Calculated properties

PET-MAD-S 1.6 (machine-learned potential) predicts that CuAl2-type AgIn2 (-3% (001) biaxial strain, out-of-plane dimension fixed) has an energy relative to the unstrained structure of 16.61 meV/atom and a half-trace of the in-plane stress tensor (compression negative) of -4.260 GPa.

DFT (r2SCAN) predicts that ThNBr (P4/nmm) (-0.5% biaxial strain in the (001) plane) has an energy relative to the unstrained structure of 0.460 meV/atom and a half-trace of the in-plane stress tensor (compression negative) of -0.665 GPa.

DFT-LDA predicts that Rb2TeS2 (Cmc21) (+2% biaxial strain in the (001) plane) has an energy relative to the unstrained structure of 3.770 meV/atom and a half-trace of the in-plane stress tensor (compression negative) of 0.992 GPa.

r2SCAN+D3(BJ) predicts that hexagonal GaTe (P63/mmc) (+1.8% shear strain between [11-20] and [1-100]) has an energy relative to the unstrained structure of 0.932 meV/atom and a shear stress component of 0.545 GPa.

PET-OMat-S (machine-learned potential) gives β-bismuth tetratitanate (under biaxial strain of -2% in the (001) plane) an energy relative to the unstrained structure of 7.934 meV/atom and a half-trace of the in-plane stress tensor (compression negative) of -5.103 GPa.

DFT (r2SCAN) predicts that MoN2 (P63/mmc) (+2.4% uniaxial strain along [11-20], other dimensions held) has an energy relative to the unstrained structure of 8.380 meV/atom and a σ (uniaxial, tension positive) of 11.96 GPa.

PET-OMAD-S+D3(BJ) (machine-learned potential) gives Cl3 Cs2 Tl1 (#71) (under biaxial strain of -1.5% in the (001) plane) an energy relative to the unstrained structure of 1.454 meV/atom and a half-trace of the in-plane stress tensor (compression negative) of -0.457 GPa.

DFT (r2SCAN) predicts that Hg1 S1 Te3 Zn3 (#156) (+2.4% (10-10) biaxial strain, out-of-plane dimension fixed) has an energy relative to the unstrained structure of 11.29 meV/atom and a half-trace of the in-plane stress tensor (compression negative) of 2.537 GPa.

DFT (r2SCAN) predicts that K2NiF4-type barium orthostannate (under biaxial strain of -0.8% in the (001) plane) has an energy relative to the unstrained structure of 1.368 meV/atom and a half-trace of the in-plane stress tensor (compression negative) of -1.696 GPa.

SevenNet-0 (machine-learned potential) gives β-erbium dihydride (#225) (under biaxial strain of -1% in the (110) plane) an energy relative to the unstrained structure of 0.874 meV/atom and a half-trace of the in-plane stress tensor (compression negative) of -1.244 GPa.

BEEF-vdW predicts that berndtite (tin(IV) sulfide) (#164) (under biaxial strain of +1.6% in the (10-10) plane) has an energy relative to the unstrained structure of 2.319 meV/atom and a half-trace of the in-plane stress tensor (compression negative) of 0.917 GPa.

DFT (PBEsol) gives Ag1 Ba1 Bi1 Sr1 (#216) (under biaxial strain of +3% in the (111) plane) an energy relative to the unstrained structure of 11.14 meV/atom and a half-trace of the in-plane stress tensor (compression negative) of 1.723 GPa.

PET-OMat-S (machine-learned potential) predicts that BiSbV2O8 (P2) (+4.5% biaxial strain in the (100) plane) has an energy relative to the unstrained structure of 6.526 meV/atom and a half-trace of the in-plane stress tensor (compression negative) of 1.093 GPa.

DFT (PBEsol) predicts that Cs2TiBr5I (I4mm) (+0.5% biaxial strain in the (110) plane) has an energy relative to the unstrained structure of 0.087 meV/atom and a half-trace of the in-plane stress tensor (compression negative) of 0.079 GPa.

PET-OMAD-S (machine-learned potential) predicts that orthorhombic magnesium silicon nitride (under biaxial strain of -0.8% in the (001) plane) has an energy relative to the unstrained structure of 1.648 meV/atom and a half-trace of the in-plane stress tensor (compression negative) of -3.157 GPa.

DFT (PBEsol) predicts that germanium carbide (#187) (under biaxial strain of -2% in the (0001) plane) has an energy relative to the unstrained structure of 15.49 meV/atom and a half-trace of the in-plane stress tensor (compression negative) of -10.44 GPa.

PET-OMat-S (machine-learned potential) predicts that δ′-niobium mononitride (#194) (under biaxial strain of +1% in the (11-20) plane) has an energy relative to the unstrained structure of 4.088 meV/atom and a half-trace of the in-plane stress tensor (compression negative) of 6.004 GPa.

PET-OMat-S (machine-learned potential) gives A-type gadolinia (under biaxial strain of -1.2% in the (10-10) plane) an energy relative to the unstrained structure of 1.370 meV/atom and a half-trace of the in-plane stress tensor (compression negative) of -1.283 GPa.

DFT (PBEsol) gives NaLiCuPS4 (I-4) (-1.6% biaxial strain in the (001) plane) an energy relative to the unstrained structure of 1.264 meV/atom and a half-trace of the in-plane stress tensor (compression negative) of -0.665 GPa.

SevenNet-0 (machine-learned potential) gives L12 CrPd3 (#221) (strained +6.75% in shear between [110] and [001]) (remark: not the ground state) an energy relative to the unstrained structure of 16.64 meV/atom and a shear stress component of 5.132 GPa.

PET-OMat-S (machine-learned potential) gives L12 MnNi3 ([110] axis strained uniaxially by -1%) an energy relative to the unstrained structure of 0.893 meV/atom and a σ (uniaxial, tension positive) of -2.581 GPa.

PET-MAD-S 1.6 (machine-learned potential) predicts that La2Rh2Ag (P2/m) (-2.4% biaxial strain in the (001) plane) has an energy relative to the unstrained structure of 12.95 meV/atom and a half-trace of the in-plane stress tensor (compression negative) of -3.885 GPa.

DFT (PBEsol) predicts that MgCdZn2S4 (P-42m) (-1% biaxial strain in the (001) plane) has an energy relative to the unstrained structure of 0.936 meV/atom and a half-trace of the in-plane stress tensor (compression negative) of -0.711 GPa.

DFT-LDA predicts that L12-ordered Au3Cu (under biaxial strain of +2% in the (110) plane) has an energy relative to the unstrained structure of 7.372 meV/atom and a half-trace of the in-plane stress tensor (compression negative) of 4.380 GPa.

DFT (PBEsol) gives Cd4 Hg1 S1 Te4 (#160) (under biaxial strain of +0.8% in the (0001) plane) an energy relative to the unstrained structure of 0.954 meV/atom and a half-trace of the in-plane stress tensor (compression negative) of 0.590 GPa.

r2SCAN+D3(BJ) predicts that Bi2 S1 Sb2 Se1 Te4 (#8) ([001] axis strained uniaxially by +2%) has an energy relative to the unstrained structure of 2.119 meV/atom and a σ (uniaxial, tension positive) of 1.097 GPa.

DFT-LDA gives Al1 N3 Sc1 Y1 (#156) ([0001] axis strained uniaxially by +2%) an energy relative to the unstrained structure of 5.475 meV/atom and a σ (uniaxial, tension positive) of 8.145 GPa.

DFT (PBEsol) gives Mg2 Pb2 S5 Sn1 (#160) ([0001] axis strained uniaxially by +2.4%) an energy relative to the unstrained structure of 2.960 meV/atom and a σ (uniaxial, tension positive) of 1.833 GPa.

DFT (r2SCAN) predicts that CsRbK2Au2Sb2 (Pm) (-0.5% biaxial strain in the (001) plane) has an energy relative to the unstrained structure of 0.073 meV/atom and a half-trace of the in-plane stress tensor (compression negative) of -0.063 GPa.

DFT (PBEsol) gives Ge7 Si3 Sn2 (#156) (strained +1.5% in shear between [1-100] and [11-20]) an energy relative to the unstrained structure of 0.786 meV/atom and a shear stress component of 0.685 GPa.

CHGNet 0.3.0 (machine-learned potential) gives Pb1 Sn1 Te2 (#160) ([1-100] axis strained uniaxially by -2.4%) an energy relative to the unstrained structure of -0.166 meV/atom and a σ (uniaxial, tension positive) of -0.234 GPa.

PET-MAD-S 1.6 (machine-learned potential) gives CaCuO2 (P4/mmm) (+0.75% uniaxial strain along [110]) an energy relative to the unstrained structure of 0.666 meV/atom and a σ (uniaxial, tension positive) of 2.471 GPa.